Formula & Space group & Case & Theory & Remark & Result \\
\hline
W-Ta-Nb-Ru compound WTaNbRu3 & P4mm & - & HSE12 & - & DOS within ~0.2 eV of EF 0.467 states/eV per atom \\
Rh2In2Sn & P-3m1 & - & DFT-HSE06 & - & min. optical phonon freq. at Γ (imag. as negative) 113.5 1/cm \\
Sn2PbSiO8 & C2/m & - & DFT-PBEsol & without LO-TO splitting & top zone-centre optical mode 753 1/cm \\
Tl2ZrBr5I & I4mm & - & DD-RSH-CAM & - & calculated bandgap energy 4.3 eV \\
AlB3As4 & Cm & - & DFT-r2SCAN & - & cell length a 11.79 Å; lattice constant b 3.522 Å; c-axis length 6.211 Å; crystal density 4.691 g cm⁻³; average nearest-neighbor distance 2.117 Å; lattice angle β of the conventional cell 99.54 degrees \\
gallium aluminum phosphide GaAl4P5 & I-4 & (110) biaxial strain, ε = +1% & TM & - & calculated bandgap energy 1.5 eV \\
Ta-Nb-Ni compound TaNbNi6 & Cmmm & - & DFT-r2SCAN & - & crystal density 10.79 g cm⁻³; average nearest-neighbor distance 2.547 Å; cell length a 5.097 Å; lattice constant b 7.419 Å; c-axis length 5.096 Å; mean interatomic distance between tantalum and its 12 nearest neighbouring atoms 2.573 Å \\
La-Ag-Pt-Al compound La2AgPt5Al4 & Cmmm & - & DFT-HSE06 & doubtful & DOS within ~0.4 eV of EF 0.389 states/eV per atom \\
calcium gallium niobium oxide Ca2GaNbO6 & I4/m & - & DD-RSH-CAM+SOC & - & calculated bandgap energy 6.6 eV \\
epsilon-FeSi-type nickel monosilicide & - & ε_[111] = +2.4%, uniaxial & DFT-PBEsol & - & min. optical phonon freq. at Γ (imag. as negative) 111.8 1/cm \\
calcium tin selenide Ca2SnSe3 & P-3m1 & - & PET-OMAD-S (machine-learned potential) & - & cell volume per atom 26 Å^3/atom \\
Sr-Pt-Zn compound SrPt2Zn3 & P6/mmm & - & PET-MAD-S 1.6 (machine-learned potential) & - & c44 60.83 GPa; Poisson's ratio (Hill) 0.295; longitudinal sound speed in the polycrystalline material 3.971 km/s; transverse acoustic velocity vT in polycrystalline form 2.140 km/s; θD^el 269.1 K \\
rubidium cadmium mercury antimonide Rb2CdHgSb2 & P-6m2 & - & DFT-PBEsol & without LO-TO splitting & top zone-centre optical mode 162 1/cm \\
Co3ZnAl2 & P4/mmm & - & SCAN & doubtful: it includes the strain energy of another functional's geometry & formation enthalpy -0.4 eV atom⁻¹ \\
silver aluminate (AgAlO2) & P6_3/mmc & ε_[1-100] = +2.25%, uniaxial & PET-OMAD-S+D3(BJ) (machine-learned potential) & - & strain energy Es 4.539 meV atom⁻¹; uniaxial stress (tension positive) 5.967 GPa \\
MoCo2B4 & Immm & - & DFT-HSE06 & - & calculated bandgap energy 0.0 eV \\
zirconium gallium nitride Zr2GaN & Cm & - & DFT-r2SCAN & - & cell length a 5.630 Å; lattice constant b 3.250 Å; c-axis length 7.306 Å; crystal density 6.842 g cm⁻³; average nearest-neighbor distance 2.427 Å; mean interatomic distance between zirconium and its 3 nearest neighbouring atoms 2.268 Å \\
Cd4MgSe2Te3 & Imm2 & - & PET-OMat-S (machine-learned potential) & without LO-TO splitting & top zone-centre optical mode 270 1/cm \\
Nb4W3Al & Pmmm & - & r2SCAN+SOC & - & DOS within ~0.2 eV of EF 0.509 states/eV per atom \\
Na3TaSe2S2 & Fmm2 & - & DFT-r2SCAN & - & effective mass of electrons 1.10 m_e \\
Pd-Cu-In compound Pd2Cu3In & P-62m & - & AM05 & - & DOS within ~0.2 eV of EF 0.360 states/eV per atom \\
Cd2Zn4S5Se & R3m & - & DFT-HSE06 & without LO-TO splitting & top zone-centre optical mode 340 1/cm \\
manganese hafnium bromide MnHfBr6 & R-3 & - & DFT-r2SCAN & - & min. optical phonon freq. at Γ (imag. as negative) 59.55 1/cm \\
Mg-La-Rh compound MgLaRh4 & F-43m & - & DFT-HSE06 & doubtful: it includes the strain energy of another functional's geometry & formation enthalpy -0.5 eV atom⁻¹ \\
Mg2Hg2SSe3 & P3m1 & - & PET-OMat-S+D3(BJ) (machine-learned potential) & - & min. optical phonon freq. at Γ (imag. as negative) 20.48 1/cm \\
sodium barium sulfide Na2BaS2 & I4/mmm & - & r2SCAN0 & - & calculated lowest direct bandgap 4.309 eV \\
V4SnN2Se & P-6m2 & - & MS2 & - & total magnetic moment per atom 0.3 μ_B/atom \\
Ti-Nb-Mo-Cu compound TiNbMoCu5 & P4/mmm & - & PET-OMat-S (machine-learned potential) & - & cell volume per atom 14 Å^3/atom \\
indium gallium aluminum arsenide InGa2AlAs4 & Pmm2 & - & DFT (LDA) & - & min. optical phonon freq. at Γ (imag. as negative) 51.27 1/cm \\
Mo-Ni-Al compound MoNiAl2 & Fm-3m & - & DFT-r2SCAN & - & DOS within ~0.2 eV of EF 0.803 states/eV per atom; average electron speed at the Fermi level 4.229 10⁵ m/s; ħω_p (directional average) 5.798 eV; ρ0λ averaged over transport directions 7.076 10⁻¹⁶ Ω m² \\
cadmium zinc lead antimonide CdZnPb2Sb4 & I-4 & - & DFT-PBEsol & - & DOS within ~0.2 eV of EF 0.138 states/eV per atom \\
AlB2PAs2 & Imm2 & at p = 15 GPa & DFT-PBEsol & - & min. optical phonon freq. at Γ (imag. as negative) 115.7 1/cm; direction-averaged lattice contribution to the thermal conductivity at room temperature 107.2 W/(m·K); direction-averaged lattice contribution to the thermal conductivity at room temperature with every element isotopically pure 108.0 W/(m·K) \\